Relaxed structures from a DFT study of the step MoO2Cl2 → MoO2Cl* + Cl* on bare Cu(110)

They can include metastable forms, forms that only their symmetry keeps from distorting, and reference structures, such as a clean host or a free molecule. Many lattices were held, and may come from another functional. Learned potentials proposed many of the starting structures, and made any amorphous part.

A slab (2 Cl, 72 Cu, 1 Mo and 2 O atoms), relaxed in r2SCAN+rVV10 with the first 24 atoms held:
77
Lattice="10.07 0 0 0 10.6809 0 0 0 18" pbc="T T F"
Cu 1.259 1.78 4.75
Cu 3.776 1.78 4.75
Cu 6.294 1.78 4.75
Cu 8.811 1.78 4.75
Cu 1.259 5.34 4.75
Cu 3.776 5.34 4.75
Cu 6.294 5.34 4.75
Cu 8.811 5.34 4.75
Cu 1.259 8.901 4.75
Cu 3.776 8.901 4.75
Cu 6.294 8.901 4.75
Cu 8.811 8.901 4.75
Cu 0 0 6.009
Cu 2.518 0 6.009
Cu 5.035 0 6.009
Cu 7.552 0 6.009
Cu 0 3.56 6.009
Cu 2.518 3.56 6.009
Cu 5.035 3.56 6.009
Cu 7.552 3.56 6.009
Cu 0 7.121 6.009
Cu 2.518 7.121 6.009
Cu 5.035 7.121 6.009
Cu 7.552 7.121 6.009
Cu 1.255 1.783 7.23
Cu 3.778 1.777 7.234
Cu 6.297 1.778 7.238
Cu 1.263 5.339 7.239
Cu 3.778 5.344 7.233
Cu 8.807 5.343 7.242
Cu 8.814 1.773 7.256
Cu 6.289 5.351 7.251
Cu 1.266 8.897 7.256
Cu 3.776 8.903 7.284
Cu 6.286 8.898 7.258
Cu 8.814 8.901 7.254
Cu 2.514 0.007 8.508
Cu 5.045 0.007 8.522
Cu 2.518 3.552 8.515
Cu 5.043 3.555 8.486
Cu 7.553 3.565 8.489
Cu 10.059 3.568 8.516
Cu 2.528 7.115 8.532
Cu 5.024 7.127 8.535
Cu 7.551 7.123 8.5
Cu 10.067 7.115 8.498
Cu 0.012 10.668 8.522
Cu 7.546 10.67 8.505
Cu 1.241 1.801 9.731
Cu 1.255 5.328 9.744
Cu 3.777 5.295 9.741
Cu 3.781 1.79 9.768
Cu 6.31 1.787 9.766
Cu 8.818 1.799 9.784
Cu 6.284 5.345 9.786
Cu 8.803 5.323 9.777
Cu 1.27 8.858 9.8
Cu 3.773 8.946 9.848
Cu 6.283 8.884 9.808
Cu 8.812 8.89 9.801
Cu 7.594 0.016 10.918
Cu 10.054 0.005 10.946
Cu 2.449 0.07 10.932
Cu 5.046 3.552 10.915
Cu 7.539 3.566 10.922
Cu 7.556 7.098 10.929
Cu 10.057 7.088 10.92
Cu 5.115 0.08 11.001
Cu 2.536 3.551 11.003
Cu 10.045 3.568 11.016
Cu 2.492 7.006 10.998
Cu 5.031 7.059 11.01
Mo 3.763 9.087 12.482
O 3.73 7.281 12.591
Cl 1.265 3.562 12.843
O 5.169 10.031 12.879
Cl 1.827 10.26 13.164

A slab (2 Cl, 72 Cu, 1 Mo and 2 O atoms), relaxed in rev-vdW-DF2 with the first 24 atoms held:
77
Lattice="10.07 0 0 0 10.6809 0 0 0 18" pbc="T T F"
Cu 1.259 1.78 4.75
Cu 3.776 1.78 4.75
Cu 6.294 1.78 4.75
Cu 8.811 1.78 4.75
Cu 1.259 5.34 4.75
Cu 3.776 5.34 4.75
Cu 6.294 5.34 4.75
Cu 8.811 5.34 4.75
Cu 1.259 8.901 4.75
Cu 3.776 8.901 4.75
Cu 6.294 8.901 4.75
Cu 8.811 8.901 4.75
Cu 0 0 6.009
Cu 2.518 0 6.009
Cu 5.035 0 6.009
Cu 7.552 0 6.009
Cu 0 3.56 6.009
Cu 2.518 3.56 6.009
Cu 5.035 3.56 6.009
Cu 7.552 3.56 6.009
Cu 0 7.121 6.009
Cu 2.518 7.121 6.009
Cu 5.035 7.121 6.009
Cu 7.552 7.121 6.009
Cu 1.255 1.782 7.272
Cu 3.778 1.775 7.277
Cu 6.296 1.776 7.281
Cu 8.813 1.771 7.299
Cu 1.262 5.34 7.281
Cu 3.777 5.346 7.275
Cu 8.808 5.344 7.284
Cu 6.29 5.353 7.295
Cu 1.265 8.896 7.299
Cu 3.776 8.903 7.326
Cu 6.287 8.898 7.301
Cu 8.813 8.901 7.297
Cu 5.042 3.556 8.542
Cu 7.552 3.565 8.545
Cu 2.514 0.003 8.572
Cu 5.042 0.002 8.587
Cu 2.518 3.553 8.573
Cu 10.06 3.568 8.575
Cu 2.528 7.119 8.597
Cu 5.023 7.129 8.6
Cu 7.55 7.124 8.561
Cu 10.067 7.116 8.558
Cu 0.011 10.668 8.582
Cu 7.546 10.669 8.566
Cu 1.242 1.805 9.819
Cu 6.306 1.788 9.85
Cu 1.254 5.325 9.832
Cu 3.777 5.295 9.83
Cu 3.78 1.792 9.854
Cu 8.815 1.805 9.867
Cu 6.285 5.343 9.871
Cu 8.803 5.32 9.862
Cu 1.267 8.862 9.893
Cu 6.284 8.887 9.902
Cu 8.809 8.89 9.887
Cu 3.773 8.941 9.951
Cu 7.592 0.024 11.038
Cu 2.452 0.075 11.049
Cu 5.048 3.551 11.037
Cu 7.535 3.565 11.046
Cu 10.053 7.086 11.04
Cu 10.049 0.012 11.055
Cu 5.107 0.089 11.126
Cu 2.54 3.55 11.126
Cu 10.041 3.568 11.142
Cu 2.484 7.006 11.116
Cu 5.036 7.057 11.128
Cu 7.556 7.094 11.053
Mo 3.76 9.08 12.621
O 3.726 7.269 12.735
Cl 1.268 3.55 12.978
O 5.181 10.01 13.027
Cl 1.838 10.245 13.325

A slab (2 Cl, 72 Cu, 1 Mo and 2 O atoms), relaxed in PBEsol with the first 24 atoms held:
77
Lattice="10.07 0 0 0 10.6809 0 0 0 18" pbc="T T F"
Cu 1.259 1.78 4.75
Cu 3.776 1.78 4.75
Cu 6.294 1.78 4.75
Cu 8.811 1.78 4.75
Cu 1.259 5.34 4.75
Cu 3.776 5.34 4.75
Cu 6.294 5.34 4.75
Cu 8.811 5.34 4.75
Cu 1.259 8.901 4.75
Cu 3.776 8.901 4.75
Cu 6.294 8.901 4.75
Cu 8.811 8.901 4.75
Cu 0 0 6.009
Cu 2.518 0 6.009
Cu 5.035 0 6.009
Cu 7.552 0 6.009
Cu 0 3.56 6.009
Cu 2.518 3.56 6.009
Cu 5.035 3.56 6.009
Cu 7.552 3.56 6.009
Cu 0 7.121 6.009
Cu 2.518 7.121 6.009
Cu 5.035 7.121 6.009
Cu 7.552 7.121 6.009
Cu 1.255 1.784 7.233
Cu 3.777 1.776 7.237
Cu 6.295 1.777 7.24
Cu 1.263 5.338 7.242
Cu 3.777 5.344 7.236
Cu 8.808 5.342 7.243
Cu 8.814 1.774 7.257
Cu 6.289 5.35 7.253
Cu 1.266 8.897 7.259
Cu 3.776 8.904 7.282
Cu 6.286 8.898 7.26
Cu 8.814 8.901 7.256
Cu 2.512 0.008 8.513
Cu 5.044 0.007 8.528
Cu 2.519 3.552 8.522
Cu 5.042 3.554 8.488
Cu 7.552 3.564 8.489
Cu 10.058 3.568 8.522
Cu 2.527 7.115 8.536
Cu 5.024 7.127 8.538
Cu 7.55 7.123 8.5
Cu 10.067 7.114 8.498
Cu 0.011 10.67 8.523
Cu 7.546 10.67 8.505
Cu 1.239 1.803 9.743
Cu 3.779 1.786 9.778
Cu 6.306 1.784 9.774
Cu 8.815 1.802 9.79
Cu 1.256 5.328 9.755
Cu 3.777 5.296 9.751
Cu 6.282 5.346 9.792
Cu 8.803 5.323 9.781
Cu 1.267 8.861 9.809
Cu 3.77 8.947 9.847
Cu 6.283 8.885 9.816
Cu 8.81 8.89 9.804
Cu 7.592 0.017 10.918
Cu 10.049 0.006 10.944
Cu 2.443 0.07 10.945
Cu 5.045 3.55 10.917
Cu 7.537 3.566 10.923
Cu 7.556 7.097 10.929
Cu 10.055 7.088 10.92
Cu 5.112 0.072 11.018
Cu 2.533 3.55 11.015
Cu 10.045 3.571 11.027
Cu 2.496 7.016 11.003
Cu 5.026 7.067 11.014
Mo 3.758 9.078 12.471
O 3.741 7.273 12.595
Cl 1.261 3.56 12.834
O 5.162 10.019 12.884
Cl 1.846 10.242 13.152
